First-principles data

Task: estimate the r2SCAN result for rhombohedral Zn2Zr3La2 in R3m, No. 160.
Answer: worst-axis ρ0λ 86.8 ×10⁻¹⁶ Ω m²

Q: What does r2SCAN give for Pu2ZnSi3 in Fmmm?
A: The worst-axis ρ0λ is 45.0 ×10⁻¹⁶ Ω m².

Q: What does r2SCAN give for orthorhombic CuIr2Y3 in Pnma, No. 62?
A: The worst-axis ρ0λ is 61.2 ×10⁻¹⁶ Ω m².

Q: What does r2SCAN give for tetragonal Al2In2Ba in P4/nmm, No. 129?
A: The worst-axis ρ0λ is 104 ×10⁻¹⁶ Ω m².

Task: estimate the r2SCAN result for orthorhombic Hf2ScP in Cmcm, No. 63.
Answer: worst-axis ρ0λ 69.9 ×10⁻¹⁶ Ω m² and transport spin polarization Pt 22 %

Q: What does r2SCAN+rVV10 give for La4SiAsS2 in P2/m?
A: The worst-axis ρ0λ is 30.1 ×10⁻¹⁶ Ω m².

Q: What does r2SCAN give for trigonal AuIr2Ba6 in P-31m, No. 162?
A: The worst-axis ρ0λ is 60.1 ×10⁻¹⁶ Ω m².

Q: What does r2SCAN give for orthorhombic Ru5La2B4 in Fmmm, No. 69?
A: The worst-axis ρ0λ is 19.2 ×10⁻¹⁶ Ω m².